DFT results

B1WC gives Cu₂CdGeTe₄ (I4̄2m) a calculated minimum vertical band gap of 0.669 eV.

HSE06 gives Al4CO4 (Cmc21) an effective mass of electrons of 0.39 m0.